DFT results

formula & symmetry & case & method & remark & result \\
\hline
Y2Ru2Zn & Immm, #71 & shear strain of +1.2% between the [010] and [100] directions & PET-MAD-S 1.6 (machine-learned potential) & without LO-TO splitting & highest-frequency Γ mode without LO–TO splitting 209 cm⁻¹ \\
Sr2Sb2O2S3 & C2/m, #12 & - & BEEF-vdW & - & polycrystalline transverse sound velocity 2.101 km/s; Debye temperature ΘD from the average sound velocity 246.4 K \\